First-principles data

| crystal | space group | case | method | result |
|---|---|---|---|---|
| ordered PtGe<sub>0.5</sub>Si<sub>0.5</sub> | Pmn2<sub>1</sub> | +2.4% shear deformation between [001] and [100] | optB88-vdW | near-Fermi-level density of states (DOS, window half-width ≈ 0.2 eV) 0.238 states/eV per atom |
| YCd<sub>3</sub> | Fm-3m | - | PW91 | near-Fermi-level density of states (DOS, window half-width ≈ 0.2 eV) 0.346 states/eV per atom; average band velocity magnitude at E<sub>F</sub> 7.862 10⁵ m/s; G<sub>VRH</sub> 21.64 GPa; VRH-averaged elastic modulus E 57.86 GPa; single-crystal elastic constant C11 73.38 GPa; single-crystal elastic constant C12 52.10 GPa |
| Na<sub>5</sub>NiSO<sub>2</sub> | P4/mmm | ε<sub>biax</sub> = +2% in the (100) plane | PBE | near-Fermi-level density of states (DOS, window half-width ≈ 0.2 eV) 0.612 states/eV per atom; spin polarisation of the electronic states near the Fermi level -100 %; largest atomic spin magnetic moment 0.764 μ_B |
| ZrWMo<sub>2</sub>N<sub>4</sub> | P2/m | ε<sub>biax</sub> = +2% in the (010) plane | r2SCAN | near-Fermi-level density of states (DOS, window half-width ≈ 0.2 eV) 0.473 states/eV per atom; ΔE vs. the undeformed cell 17.15 meV atom⁻¹; mean biaxial stress (tension positive) 12.99 GPa |